Simulation summary

gaseous C5F10O, name: perfluoro(3-methyl-2-butanone) / r2SCAN-D4//ωB97X-D3(BJ) (remark: this method's mean absolute error is over its lab check's limit) / vertical ionization energy: 11.12 eV / adiabatic electron affinity EA_ad: 1.70 eV
amorphous MgAl2O4, reaction Mg-O + H2O → Mg-OH + H-O of one molecule with one Mg-O bond, at one 2.05 Å bond picked as typical, with the attacked Mg bonded to 5 O, and the leaving O to 3 Al and 1 Mg at angles of 96°, 111° and 114° to the bond / r2SCAN+rVV10 (remark: this method missed its lab check on reaction energies; a learned potential made the glass; other bonds change too; the search is unsure in glasses with a metal; the attacked bond doesn't fully break) / free energy change of the reaction at 25 °C with every gaseous species at 1 bar: 1.24 eV / free energy change of the reaction at 400 °C with every gaseous species at 1 bar: 1.90 eV / free energy change of the reaction at 900 °C with every gaseous species at 1 bar: 2.74 eV
amorphous In-Ga-Zn oxide (In:Ga:Zn = 4:1:1), O atom (bonded to 3 In and 1 Ga; 2.49 Å from the defect) at interstitial H (charge -1; as H on metal; nearest metals Zn at 1.6 Å, In at 1.8 Å, In at 3.0 Å, Ga at 3.2 Å and In at 3.2 Å) / HSE06 on r2SCAN geometries (remark: such values missed their lab check; a learned potential made the glass; usually not the lowest form at this charge) / C_Q (e²qQ/h) of ¹⁷O: 2.49 MHz
MoN (space group Pnma), dissolved W, rich limits set by the pure elements or spontaneous vacancies, ignoring other compounds / r²SCAN (remark: this method missed its lab check; the perfect host can distort, which makes this less sure; this route is in doubt) / activation energy for Mo-vacancy-mediated diffusion at equilibrium under Mo-rich conditions, referenced to the most stable site: 3.59 eV / N-rich equilibrium activation enthalpy of diffusion via V_Mo, with its most stable site as the zero of energy: 2.57 eV
wurtzite zinc oxide, pair made of a Mg-on-Zn substitution and a Mg-on-Zn substitution (Mg$_{Zn}$–Mg$_{Zn}$), in the q = 0 charge state / r²SCAN / Bader charge of one O atom 1.1 Å from the defect center: -1.44 e / Bader charge of one O atom 2.1 Å from the defect center: -1.36 e / O Bader charge (mean of 2 atoms, 2.6 Å from defect centre): -1.36 e / Zn Bader charge (mean of 4 atoms, 2.8 Å from defect centre): 1.27 e / O Bader charge (mean of 2 atoms, 3.1 Å from defect centre): -1.36 e / Bader charge of one O atom 3.4 Å from the defect center: -1.36 e
gaseous CH3CHBr / ωB97M-V//ωB97X-D3(BJ) (remark: not checked against measurements) / adiabatic electron affinity EA_ad: 0.73 eV
CH$_{3}$CO adsorbed on the Mo (110) facet / rev-vdW-DF2 / net atoms-in-molecules (AIM) charge of the adsorbate: -1.12 e / adsorption-induced work function shift Δφ for a surface area of 1.12 nm² per adsorbate: -0.23 eV / highest adsorbate normal-mode frequency (harmonic approximation): 2983 cm-1
V_O in a-In-Ga-O (In:Ga = 1:2), electron chemical potential at the CBM, ½O$_{2}$ as the reservoir / r²SCAN (remark: a learned potential made the glass; not checked against measurements; some of its traps are shallow in r2SCAN, and may ionise in a larger cell) / std. dev. of formation energy over sites, q = 0: 0.38 eV
a-SiO$_{2}$ with 4.1 Si-CH$_{3}$ groups/nm², etch step (*O)2Si(CH3)2 + HF(g) → (*O)2SiF(CH3) + CH4(g) (HF replacing CH3), cleavage of the 1.84 Å bond of the Si initially coordinated by O at 1.64 and 1.65 Å and C at 1.84 and 1.85 Å, cell area 1.45 nm² / rev-vdW-DF2//r2SCAN+rVV10 (remark: not checked against measurements; may include the release of crowding strain; one patch of a glass that a learned potential made; one site of one small amorphous model) / ΔE$_{rxn}$ with reactants and products at infinite separation: -2.22 eV / reaction energy before product desorption (relative to isolated reactants): -2.29 eV / desorption energy E$_{des}$ of the volatile product: 0.07 eV
fragmentation of gaseous MoO(OH)$_{2}$ into MoO(OH) and OH⁻ upon electron capture / PBE0-D3(BJ)//ωB97X-D3(BJ) (remark: not checked against measurements; a ground state's spin is unsure) / thermochemical threshold at 0 K: 2.70 eV
monoclinic gallium oxide, pair made of an O interstitial and an O interstitial (O$_{i}$–O$_{i}$), charge +2, on the O site with 3 Ga at 1.84 to 1.94 Å, atom: Ga with 4 O at 1.79 to 2.08 Å, 2.6 Å from the defect / HSE06 ΔSCF on r2SCAN geometries (remark: such values missed their lab check, which had only other elements) / Ga 2p core-level shift relative to the same site in the perfect crystal: 1.42 eV / Ga 2p core-level shift with respect to the site-averaged pristine bulk value: 1.46 eV
adsorbate-free Ge-terminated Si(001) surface with 2×1 periodicity, reaction Si (second layer) + Ge (top layer) → Si (top layer) + Ge (second layer) (direct exchange between the top two layers; the two bonded atoms swap places directly, with no adatom or vacancy to help), 2.36 nm² surface cell / RPBE//r2SCAN+rVV10 (remark: not checked against measurements) / energy of reaction: 0.39 eV / reaction energy to the product, at the best site found: 0.21 eV